## BiSbSe₂Cl₂ (space group P2₁/m)
PBE+D3(BJ) results
mean Cl-site bond distance (CN = 2): 2.892 Å

## CsSrCl₃ (space group Cm)
GGA-PBEsol results
mean Cl-site bond distance (CN = 2): 2.815 Å

## PdPtCl₄ (space group Pc)
GGA-PBEsol results
mean Cl-site bond distance (CN = 2): 2.296 Å